Formula & Space group & System & Functional & Remark & Result & experiment \\
\hline
Cd$_{3}$LiO$_{4}$Tl & Cm & - & MACE-MPA-0 (machine-learned potential) & - & ΔH$_{f}$ -1.2 eV/atom & - \\
Au3Cu5 & Cmmm & +2.4% biaxial strain in the (001) plane & EAM (force field) & without LO-TO splitting & highest-frequency Γ mode without LO–TO splitting 218 cm⁻¹ & - \\
KLi$_{2}$S$_{4}$Sb & I-42m & strained +1.5% in shear between [110] and [001] & r²SCAN & - & E(ε) − E(0) 0.274 meV atom⁻¹; τ$_{shear}$ 0.240 GPa & - \\
Mg$_{5}$O$_{6}$Zn & P-3m1 & (0001) plane strained biaxially by +0.75% & revM11 & - & theoretical bandgap energy 11.4 eV & - \\
AsN$_{6}$PZn$_{4}$ & Cm & - & vdW-DF3-opt1 & - & ΔH$_{f}$ -0.3 eV/atom & - \\
CdHg$_{5}$S$_{2}$Se$_{4}$ & P1 & (001) biaxial strain, ε$_{∥}$ = +1%, ε$_{⊥}$ = 0 & Stillinger-Weber (force field) & - & lowest optical-branch frequency at the BZ center (negative for an imaginary mode) 51.37 cm⁻¹ & - \\
CaSc2Se4 & I422 & - & r²SCAN & - & ΔH$_{f}$ -1.8 eV/atom & - \\
CuIr$_{2}$Y$_{2}$ & Immm & - & HLE17 & - & near-Fermi-level density of states (DOS, window half-width ≈ 0.2 eV) 0.484 states/eV per atom & - \\
Na4AuIBrCl & P2/m & - & PBE0 & - & theoretical bandgap energy 3.5 eV & - \\
MoO$_{2}$Pb & C2/m & - & PBEsol+DMFT & - & theoretical bandgap energy 0.0 eV & - \\
CaLaPt & Cmcm & - & SevenNet-l3i5 (machine-learned potential) & - & G$_{VRH}$ 11.69 GPa; Young's modulus E in the Hill approximation 31.88 GPa; ν$_{VRH}$ 0.364; v$_{L}$ (polycrystal) 2.863 km s⁻¹; transverse wave speed c$_{T}$ in a polycrystalline solid 1.324 km s⁻¹; Debye temperature (elastic) 141.2 K & - \\
Al$_{2}$CaGe$_{2}$ & P-3m1 & fixed YAl$_{2}$Ge$_{2}$ cell & rev-vdW-DF2 & without LO-TO splitting & highest-frequency Γ mode without LO–TO splitting 293 cm⁻¹ & - \\
AlIr$_{3}$V$_{2}$ & P4/mmm & - & GGA-PBEsol & - & basal-plane ρλ 6.801 10⁻¹⁶ Ω m²; product of resistivity and electron mean free path along the c direction 11.03 10⁻¹⁶ Ω m²; ν$_{VRH}$ 0.279; v$_{L}$ (polycrystal) 5.705 km s⁻¹; transverse wave speed c$_{T}$ in a polycrystalline solid 3.158 km s⁻¹; Debye temperature (elastic) 440.4 K & - \\
ordered Sn$_{0.2}$Si$_{0.8}$ & I-4m2 & fixed GeSi$_{4}$ cell & HSE & - & lowest optical-branch frequency at the BZ center (negative for an imaginary mode) 56.95 cm⁻¹ & - \\
Sc$_{2}$Se$_{2}$Te & Immm & - & r²SCAN & - & unit cell dimension a 3.978 Å; cell parameter along the b axis 5.370 Å; c-axis length 12.66 Å; density 4.611 g/cm3; mean distance to the closest neighbouring atom 2.738 Å & - \\
L12 InPt$_{3}$ & - & +3.6% strain applied along the [001] axis & PET-OMat-S (machine-learned potential) & without LO-TO splitting & highest-frequency Γ mode without LO–TO splitting 174 cm⁻¹ & - \\
C$_{4}$MoNbW$_{2}$ & Cmm2 & - & mBEEF & - & V/N 10 Å3/atom & - \\
Li$_{2}$O & P4$_{2}$/mnm & P42/mnm before relaxation & HSE & - & theoretical bandgap energy 5.1 eV & Li2O (Fm-3m): band gap 8.0 eV (single crystal) \\
CdLa3O & Pm-3m & -1% uniaxial strain along [110] & r²SCAN & - & theoretical bandgap energy 0.0 eV & - \\
AlAu$_{2}$Pt & I-4m2 & - & RPA@r2SCAN & doubtful: it includes the strain energy of another functional's geometry & ΔH$_{f}$ -0.4 eV/atom & - \\
C$_{4}$TaWZr$_{2}$ & P2/m & - & HSE & - & theoretical bandgap energy 0.0 eV & - \\
BPt & I4/mmm & - & r²SCAN & without LO-TO splitting & highest-frequency Γ mode without LO–TO splitting 969 cm⁻¹ & - \\
wurtzite CdS & - & -1% strain applied along the [1-100] axis & r²SCAN & - & unit cell dimension a 4.142 Å; c-axis length 6.789 Å; density 4.722 g/cm3; mean distance to the closest neighbouring atom 2.543 Å; d$_{min}$(S–first shell) 2.543 Å; maximum first-shell bond length around sulfur 2.551 Å & unstrained CdS (hexagonal, P63mc): density 4.82 g/cm³ (298 K); unstrained CdS (wurtzite, P63mc): a = 4.137 Å (300 K) \\
H$_{2}$Mg$_{2}$O$_{3}$ & P-3m1 & -1% strain applied along the [11-20] axis & rVV10 & - & E(ε) − E(0) 0.578 meV atom⁻¹; uniaxial normal stress (compression negative) -1.851 GPa & - \\